Calculated properties

RuAl(110), Al/Ru-terminated: CH2C(C)C(C)CH2* → 2 CH2CC*
functional: r2SCAN+rVV10//rev-vdW-DF2
remark: the same calculation in rev-vdW-DF2 missed its lab check; the slab's lower magnetic state isn't used
activation barrier from the adsorbed reactant: 1.03 eV

C substituting for Si close to the interface between SiO2 and 4H-SiC(11-20), 2.1 Å into the amorphous SiO2 from interface 2, at a site bonded to 4 O
functional: HSE06 hybrid DFT
remark: one site in one model; includes a wider rearrangement of the stack; involves a charge that breaks a bond of the interface's own; this method missed its lab check
transition level above valence band of 4H-SiC (0/-1): 1.72 eV
transition level below conduction band of 4H-SiC (0/-1): 1.42 eV
transition level above valence band of amorphous SiO2 (0/-1): 3.87 eV
transition level below conduction band of amorphous SiO2 (0/-1): 3.60 eV

monoclinic HfO2 (space group P21/c), S on O's site next to a vacancy of O, on the O site with 3 Hf neighbours at a mean 2.08 Å and the O site with 3 Hf neighbours at a mean 2.08 Å, net spin 0 μB at charge +2 and 1 μB at charge +1, in a metastable form at charge +1
functional: HISS
remark: it has rearranged away from the named sites
mass-weighted displacement ΔQ between the charge states (+2/+1): 4.18 amu^½ Å
largest displacement of an atom between the charge states (+2/+1): 0.29 Å

Ge(001)-(2×1):Cl surface, apart from the reacting sites, reaction GeH2(g) → GeH2* (addition to dangling bonds; the Ge atom bridges the two sites) at the two atoms of one dimer (bare Ge and bare Ge), 2.56 nm² cell
functional: r2SCAN+rVV10
zero-point correction to the reaction energy (from the separated reactants to the product): 0.14 eV

non-crystalline In–Ga–Zn oxide with [In]:[Ga]:[Zn] = 3:2:1, Ga atom (bonded to 5 O; 3.39 Å from the defect) at an O vacancy (charge 0; the missing O was bonded to 1 In and 2 Ga; nearest metals Ga at 1.5 Å, In at 1.9 Å, Ga at 2.2 Å, Ga at 3.4 Å and Ga at 3.5 Å)
functional: r2SCAN meta-GGA
remark: not checked against measurements; a learned potential made the glass; with the core hole its sign may differ
initial-state Ga 1s binding-energy shift (relative to its element's mean in the defect-free film): 0.13 eV
initial-state Ga 1s binding-energy shift (relative to the same atom without the defect): 0.03 eV

cluster of 2 In atoms on a single layer of 1T-HfS2, lowest form found, unreacted with the surface
functional: HSE06+D3(BJ)//r2SCAN+rVV10
remark: the same calculation in r2SCAN+rVV10 missed its lab check; the program warned about an electronic state
binding energy per atom against isolated adatoms (positive if bound): -0.10 eV
energy to detach one atom as an isolated adatom: -0.20 eV
binding energy per atom against free atoms (positive if bound): 2.18 eV

Ti5Si3 (space group P6_3/mcm, hexagonal), He_i diffusion
functional: RPBE on rescaled r2SCAN geometries
remark: not checked against measurements
migration barrier for diffusion in three dimensions (without zero-point energy): 2.28 eV
migration barrier for diffusion in three dimensions (with zero-point energy from r2SCAN): 2.30 eV

wurtzite AlN (space group P63mc), interstitial Co, charge +1, 2 unpaired electrons, no free-carrier scattering, 1e20 defects/cm³, 300 K, relaxation-time approximation
functional: HSE06 (partly with r2SCAN force constants) + T-matrix and Boltzmann transport
remark: the same calculation in r2SCAN missed its lab check on dopants that give free carriers; the defect's scattering is probably a little low; leaves out scattering by the defect's spin or reorientation
phonon frequency (below which 50% of the heat is carried): 3.3 THz
phonon mean free path (below which 50% of the heat is carried): 430 nm

β-Si3N4(0001) (F: 6.0 nm⁻², NH: 6.0 nm⁻²), etch step (*N)2SiF2 + H2O(g) → (*N)SiF2(OH) + *NH (H2O breaking the Si-N back bond; once the site has reacted with 1 HF; the site also has a dative bond to *NH2), 1.50 nm² cell
functional: HSE06-D3(BJ)//r2SCAN+rVV10 with a CCSD(T) cluster correction
remark: r2SCAN+rVV10 missed its lab check on barriers; a higher saddle may lie on the way; a lower path may exist
activation barrier (from the adsorbed state): 1.25 eV
transition-state energy (relative to the separated reactants): 0.88 eV

polar Pca2₁ phase of HfO2 with 6.25 cat.% Sc and compensating vacancies on 1.56% of O sites, (111) film at 0% biaxial strain, one quasi-random Hf30Sc2O63 cell, uniform polarization reversal with the polar and spacer layers swapping roles
functional: r2SCAN+rVV10
volume per cation site (at the transition state): 33.01 Å³
calculated band gap (at the transition state): 4.52 eV

a-Si2N2O slab carrying 1.7 NH2, 3.4 OH and 3.4 NH per nm² of surface, etch step (*NH)(*O)SiF2 + HF(g) → (*NH)SiF3 + *OH (HF breaking the Si-O back bond; once the site has reacted with 1 HF), at the Si that starts bonded to F at 1.58, F at 1.60, O at 1.62 and N at 1.68 Å, whose 1.62 Å bond breaks, 1.18 nm² cell
functional: HSE06-D3(BJ)//r2SCAN+rVV10
remark: one patch of a glass that a learned potential made; one site of one small amorphous model; the surface is metastable, as it has a lower form
calculated gap of the thin slab with its surface states (before the step): 5.13 eV
highest occupied level of the slab (before the step, relative to vacuum): -6.18 eV
lowest unoccupied level of the slab (before the step, relative to vacuum): -1.05 eV

Ta2N (space group P-31m, trigonal), K diffusion by exchange with a vacancy, on Ta's site, paired with a vacancy of Ta
functional: r2SCAN meta-GGA
Bader charge of K (at the transition state): 0.54 e
magnetic moment of K (at the transition state): 0 μB
relaxation volume (at the transition state): 7.2 Å³
shortest K-N distance (at the transition state): 2.32 Å
shortest K-Ta distance (at the transition state): 2.96 Å